Formula, Symmetry, Case, Functional, Result
SrCo2As2, I4/mmm, "(101) surface, ending in As over Co", r2SCAN, magnetization integrated within the sphere around each topmost Co atom 1.55 μ_B
perovskite PuCrO3 (100) surface, -, "terminated by 2 O, with Pu beneath", r2SCAN, magnetization integrated within the sphere around each topmost Pu atom 4.37 μ_B; magnetization integrated within the sphere around each topmost Cr atom 2.28 μ_B
CeRu2Si2, I4/mmm, "(101) surface, ending in Si over Ru", r2SCAN, magnetization integrated within the sphere around each topmost Ce atom 0.93 μ_B
trirutile nickel tantalate (110) surface, -, "terminated by 2 O, with O beneath", r2SCAN+U, magnetization integrated within the sphere around each topmost Ni atom 1.69 μ_B